crystal  space group  theory  result
La3Ru2Pd2Ge4  Immm  r2SCAN meta-GGA  Ru–Ge nearest-neighbor distance 2.44 angstrom; distance between nearest germanium atoms 2.49 angstrom; Pd–Ge nearest-neighbor distance 2.50 angstrom; La–Ru nearest-neighbor distance 3.23 angstrom; La–Pd nearest-neighbor distance 3.27 angstrom
BiGaRh2S6  P21/m  r2SCAN meta-GGA  second-order elastic constant C46 -4.2 GPa
Mn3GaN  Pm-3m  r2SCAN meta-GGA  unscreened Drude plasma energy 4.51 eV; lowest-energy plasmon 15.14 eV; solar absorptivity of the opaque material 47 %; light transmittance τv of a 10 nm layer 32 %; avg. Im ε_inter for λ from 800 to 2500 nm 20
LiEu2(CN2)Br3  Fd-3m  r2SCAN shifted to the HSE06 gap  static index of refraction (electronic only) 1.92; ε∞ 3.68; refractive index n (λ = 589 nm) 1.98; Vd 18; direct absorption edge (α = 1 μm⁻¹) 3.15 eV; calculated absorption threshold measured from the band-gap energy 0.05 eV
BaGa2Si2O8  C2/c  r2SCAN meta-GGA  second-order elastic constant C11 140 GPa; second-order elastic constant C12 42.8 GPa; second-order elastic constant C13 66.9 GPa; second-order elastic constant C22 165 GPa; second-order elastic constant C23 55.3 GPa; second-order elastic constant C33 116 GPa
CaGaNpCl6  P-31c  r2SCAN+rVV10  Ca–Cl nearest-neighbor distance 2.72 angstrom; Np–Cl nearest-neighbor distance 2.75 angstrom; Ga–Cl nearest-neighbor distance 2.99 angstrom
Ba2SrGa2  Immm  r2SCAN meta-GGA  formation energy -0.4 eV atom⁻¹
Y3NpPu2N6  C2/m  r2SCAN meta-GGA  formation energy -1.8 eV atom⁻¹